DFT (r2SCAN) predicts that K2CuCl3 (Pnma) has a shear modulus of 12 GPa and a Young's modulus of 30 GPa. r2SCAN+rVV10 gives the erbium aluminum fluoride ErAlF$_6$ (Fm$\bar{3}$m) a shear modulus of 48 GPa and a Young's modulus of 125 GPa. DFT (r2SCAN) gives the calcium lanthanum tin oxide CaLa$_2$SnO$_6$ (R$\bar{3}$) a shear modulus of 56 GPa and a Young's modulus of 143 GPa. DFT (r2SCAN) predicts that Ta2Ga (I4/mcm) has a shear modulus of 132 GPa and a Young's modulus of 325 GPa. DFT (r2SCAN) gives 2H-CaGe$_2$ a shear modulus of 39 GPa and a Young's modulus of 96 GPa. DFT (r2SCAN) gives Hf$_3$CP (Cmcm) a shear modulus of 114 GPa and a Young's modulus of 282 GPa. r2SCAN+rVV10 predicts that Ag8Cd4MnSn3Se12S4 (Cm) has a shear modulus of 11 GPa and a Young's modulus of 30 GPa. DFT (r2SCAN) predicts that Cu$_{24}$Sn$_3$RuW$_4$S$_{32}$ (I$\bar{4}$2m) has a shear modulus of 26 GPa and a Young's modulus of 70 GPa. DFT (r2SCAN) gives the Hf-Ta-Re compound HfTaRe (P4/nmm) a shear modulus of 106 GPa and a Young's modulus of 269 GPa. DFT (r2SCAN) predicts that AgSi31B16P16 (C2) has a shear modulus of 84 GPa and a Young's modulus of 206 GPa. DFT (r2SCAN) gives the Sr-Pd-Sn compound Sr$_2$PdSn$_6$ (Cmce) a shear modulus of 28 GPa and a Young's modulus of 72 GPa. DFT (r2SCAN) predicts that the Ta-Co-Ir compound TaCoIr (P6$_3$/mmc) has a shear modulus of 129 GPa and a Young's modulus of 335 GPa.